DFT results

| compound | system | method | remark | surface energy per unit area (mean of both faces, relative to the crystal and free H2O at 0 K) [J/m^2] | energy above the monoclinic bulk (space group P21/c), with H₂O referenced to the free molecule at 0 K [meV per cation] | parent-crystal ΔE vs. bulk monoclinic (P21/c) [meV per cation] | adsorption energy ΔE_ads of H₂O on the bare slab, normalized per pair of surface charges added (negative if stabilizing) [eV] |
|---|---|---|---|---|---|---|---|
| unsupported (101) nanosheet comprising 4 cationic layers of orthorhombic Pca21-HfO₂ | P ∥ c, OH⁻(ads) on the P+ face and H⁺(ads) on the P− face, 1 of each per 36 Å² cell | PBEsol on r²SCAN+rVV10 geometries | not checked against measurements | 1.22 | 753.5 | 60.0 | -2.665 |